Simulation summary

Pd2CaSi in #62 by r²SCAN => calculated band gap 0.00 eV
Mg2BaLi10 in #69, (101) slab by r²SCAN => surface energy 0.46 J/m²
Ti3Zn2Ga in Cmmm, pair: Ga Zn by a learned potential => cost of the cheapest exchange of two atoms by a learned potential, in cells that it relaxed and DFT didn't 0.02 eV, height of the lowest other order in the smallest cells, or in any if it lies clearly below the crystal, by a learned potential, in cells that it relaxed and DFT didn't -1 meV per atom
ZnHg3Te4 in #121 by r2SCAN+rVV10 (remark: without scattering by electrons) => lattice thermal conductivity along a at 300 K by the Boltzmann equation in r2SCAN 0.64 W/(m K), lattice thermal conductivity along b at 300 K by the Boltzmann equation in r2SCAN 0.64 W/(m K), lattice thermal conductivity along c at 300 K by the Boltzmann equation in r2SCAN 0.55 W/(m K), mean lattice thermal conductivity with one isotope of each element at 300 K by the Boltzmann equation in r2SCAN 0.61 W/(m K), lattice thermal conductivity in its best direction at 300 K by the Boltzmann equation in r2SCAN 0.64 W/(m K)
ScPrS3 in #62 by r2SCAN+rVV10 => volume 22.3 Å³ per atom
RhFe6Si in #123, (111) slab by r²SCAN => work function 4.48 eV
Zr2NiP in P21/m by r²SCAN => energy of formation -1.08 eV per atom
Bi4Zn2Sr3 in #12, (20-1) slab by r2SCAN+rVV10 => work function 2.73 eV
Pb2OSe in #129 by r²SCAN => net moment 0.00 μB per atom
Al2Te5 in #12 by HSE => calculated least direct gap 1.76 eV, calculated band gap with spin-orbit coupling 1.32 eV
Y3InS6 in Pnnm by HSE => calculated least direct gap 1.85 eV, density 4.49 g/cm³, energy above competing phases 23 meV/atom
beta-gallium(III) oxide in #12 by r2SCAN, from the elastic constants => longitudinal sound speed of a polycrystal 6.98 km/s, shear sound speed of a polycrystal 3.66 km/s, Debye temperature from the elastic constants 549 K [expt.: Debye temperature 738 K]
Mo4N3 in #44 by r²SCAN => resistivity at 300 K 50.0 μΩ cm
Pd4Y3 in #148 by PBEsol with the coupling to phonons => Sommerfeld coefficient γ 8.15 mJ/(mol K²)
FeCaNa3O4 in #2 by r2SCAN+U => volume 13.9 Å³ per atom
MgSnP2 in I-42d by r2SCAN+rVV10 => volume 24.8 Å³ per atom
TlSc2C in #194, (10-10) slab by r2SCAN+rVV10 => work function 3.64 eV
TiMg6O8 in #225 by Boltzmann equation in r2SCAN => share of the lattice thermal conductivity that is tunnelling between modes at 300 K by the Boltzmann equation in r2SCAN 5.79 %, ratio of the best direction's lattice thermal conductivity to the worst's at 300 K by the Boltzmann equation in r2SCAN 1.00, lattice thermal conductivity in r2SCAN at 300 K in the worst direction 12.6 W/(m K), mean width of the phonons, as a share of their frequency, at 300 K by the Boltzmann equation in r2SCAN 1.40 %, mean lattice thermal conductivity at 300 K by the Boltzmann equation in r2SCAN 12.59 W/(m K)
infinite-layer barium cuprate by r²SCAN => shear modulus 63 GPa, Young's modulus 160 GPa
half-Heusler MgPdSb in F-43m by r²SCAN => density 6.73 g/cm³, energy above competing phases -52 meV/atom, cohesive energy 3.45 eV/atom, states at Fermi level 0.40 per eV per atom
Mg6SeS5 in #12 by Boltzmann equation in the hybrid HSE06 => ratio of the best direction's lattice thermal conductivity to the worst's at 300 K by the Boltzmann equation in HSE06 1.16, lattice thermal conductivity in its worst direction at 300 K by the Boltzmann equation in HSE06 5.48 W/(m K), mean width of the phonons, as a share of their frequency, in HSE06 at 300 K 2.0 %, mean lattice thermal conductivity in HSE06 at 300 K 5.83 W/(m K)
Sn2Be2AsP3 in #5 by HSE => calculated least direct gap 1.59 eV
In2Si2O7 in P21/c by the study of doping limits (r2SCAN, against HSE06's band edges) => p-type doping limit above the valence-band top 1.38 eV, n-type doping limit below the conduction-band bottom -0.70 eV
GaInAu2O4 in #164 by r²SCAN => bulk modulus 155 GPa
InSe3 in P1 by derived from AMSET without the carriers' screening of phonons (r2SCAN's bands fitted to HSE06's, with spin-orbit coupling), and from the phonons' Boltzmann equation (r2SCAN+rVV10) => peak figure of merit with electrons at 600 K for the lattice scaled from 300 K 0.54
GeSbTe3 in R-3, (0001) surface by r2SCAN+rVV10 => surface energy 0.15 J/m²
PdTeCl2 in P-1, (110) surface by r2SCAN+rVV10 => surface energy 0.26 J/m²
ZrCaGeO5 in #2 by r2SCAN with independent particles and HSE06's gap, at long wavelengths => long-wave birefringence by independent particles 0.076, long-wave refractive index by independent particles 1.85
GaBi3S6 in #36 by AMSET without the carriers' screening of phonons (r2SCAN's bands fitted to HSE06's, with spin-orbit coupling) => mobility of holes at 900 K by AMSET 1 cm²/(V s), peak power factor with holes at 900 K by AMSET 5.1 μW/(cm K²), Seebeck coefficient with 10¹⁹ holes per cm³ at 900 K by AMSET 591 μV/K, peak figure of merit with holes at 900 K for an assumed lattice 0.41, mobility of holes at 900 K by AMSET along the second-best axis 1 cm²/(V s), rate at which polar phonons scatter holes in the pure crystal at 900 K 713.4 per ps
Sc3AlB4 in P-6m2, spin-orbit: if heavy by r²SCAN => resistivity at 300 K of a square wire 8 nm wide in r2SCAN, with any correction for spin-orbit coupling 26.9 μΩ cm
Cu2GeTeS2 in Imm2 by ensemble Monte Carlo (on r2SCAN's valleys corrected by HSE06) (remark: with couplings borrowed from higher states) => fall of the electrons' velocity between the field of its maximum and twice that field 15 %, maximum drift velocity of electrons 1.22 10⁷ cm/s, field at which electrons reach 90% of their maximum velocity 17 kV/cm, electron mobility along the field by Monte Carlo 1000 cm²/(V s), mean energy of electrons at 100 kV/cm 0.354 eV, mean velocity of electrons over their first 50 nm at 100 kV/cm 1.97 10⁷ cm/s
MgAg2SiSe4 in #82 by Boltzmann equation in r2SCAN+rVV10 => share of the lattice thermal conductivity that is tunnelling between modes at 300 K by the Boltzmann equation in r2SCAN 35.08 %, ratio of the best direction's lattice thermal conductivity to the worst's at 300 K by the Boltzmann equation in r2SCAN 1.08, lattice thermal conductivity in its worst direction at 300 K by the Boltzmann equation in r2SCAN 0.42 W/(m K), mean width of the phonons, as a share of their frequency, at 300 K by the Boltzmann equation in r2SCAN 6.65 %, mean lattice thermal conductivity at 300 K by the Boltzmann equation in r2SCAN 0.45 W/(m K)